Ag1 P1 Se3 (C2/m, monoclinic) was studied in hybrid DFT (HSE06), where its calculated minimum vertical gap between the valence and conduction bands equals 1.73 eV and its calculated Eg^SOC equals 1.52 eV.
Within DFT (r2SCAN), Al1 Cu1 Ga1 Ti1 (Pmmm, orthorhombic) is found to have a Cu quadrupolar coupling constant CQ (absolute value) of 17.3 MHz, a max. NQR freq. (Cu) of 8.78 MHz, an EFG tensor eigenvalue Vzz for Ga of 7.32 ×10²¹ V/m², an electric field gradient asymmetry η at the gallium nucleus of 0.03, a Ga quadrupolar coupling constant CQ (absolute value) of 30.3 MHz and a max. NQR freq. (Ga) of 15.1 MHz.
Within r2SCAN shifted to the HSE06 gap, niobium oxytrifluoride (P2₁2₁2₁, orthorhombic) is found to have a refractive index along the a axis at 589 nm of 1.78, a real part of the refractive index for E ∥ b at 589 nm of 1.88 and a c-axis refractive index at 589 nm of 1.81.
Fr3 H1 O8 Se2 (Cm, monoclinic) was studied in DFT (r2SCAN), where its energy above the ground-state hull equals 0.0 meV/atom, its D_calc equals 5.49 g cm⁻³ and its spin-orbit-corrected formation energy per atom equals -1.348 eV atom⁻¹.
Al1 Ca1 Ir2 Zr1 (I4̄m2, tetragonal) was studied in DFT (r2SCAN), where its plasma energy ħω_p equals 3.45 eV, its RMS Fermi velocity equals 4.27 ×10⁵ m/s, its ρ0 × λ equals 19.2 ×10⁻¹⁶ Ω m², its minimum unscreened plasma frequency equals 3.33 eV, its Drude plasma energy (maximum over directions) equals 3.67 eV and its product of resistivity and electron mean free path along the most favourable axis equals 16.1 ×10⁻¹⁶ Ω m².
Within DFT (r2SCAN), Ba1 O4 Sr1 Zr1 (I4mm, tetragonal) is found to have an average Ba Bader charge of 1.53 e, an average Sr Bader charge of 1.61 e, an average Zr Bader charge of 2.62 e and an average O Bader charge of -1.44 e.
CePtBr6 (C2/m) was studied in r2SCAN+rVV10, where its Ce 5d electron count per atom (filled states) equals 2.0, its Ce 4f electron count per atom (filled states) equals 1.0, its mean energy of the filled cerium 4f states measured from the valence band edge equals -1.33 eV, its Pt 5d electron count per atom (filled states) equals 8.7, its mean energy of the filled platinum 5d states measured from the valence band edge equals -2.22 eV and its Br 4p electron count per atom (filled states) equals 5.2.
Within hybrid DFT (HSE06), Ba4 N4 U1 (C2/m, monoclinic) is found to have a calculated bandgap energy of 0.0 eV.
Within r2SCAN shifted to the HSE06 gap, Ca2 N4 Na1 Re1 (Pmn2₁, orthorhombic) is found to have a zero-frequency electronic refractive index of 2.20, an electronic contribution to the dielectric constant of 4.84, a RI at 589 nm of 2.30, a static electronic birefringence of 0.049, a birefringence at 589 nm of 0.060 and an Abbe coefficient of 15.
Within DFT (r2SCAN), Cu2 La1 Si2 Sr1 (P3̄m1, trigonal) is found to have an unscreened Drude plasma energy of 3.43 eV, a lowest bare plasma energy over all polarisations of 0.48 eV, an energy of the lowest plasmon mode of 12.92 eV, a plasmonic quality factor −ε1/ε2 at 633 nm of 0.15, an opaque-surface solar absorptance α_sol of 47 % and a luminous transmittance of a 10 nm thick film of 47 %.
Within DFT (r2SCAN), Ga1 Sn3 Sr4 (Pmm2, orthorhombic) is found to have a Ga 4s electron count per atom (filled states) of 1.5, a normalized first moment of the occupied Ga 4s projected density of states about EF of -5.70 eV, a Ga 4p electron count per atom (filled states) of 2.8, a normalized first moment of the occupied Ga 4p projected density of states about EF of -1.40 eV, a Sn 5s electron count per atom (filled states) of 1.6 and a normalized first moment of the occupied Sn 5s projected density of states about EF of -7.26 eV.
Within r2SCAN+rVV10, C₂₃H₃₀O₉ (P1, triclinic) is found to have an energy above the ground-state hull of 208 meV/atom, an E_coh of 4.72 eV atom⁻¹ and a D_calc of 1.37 g cm⁻³.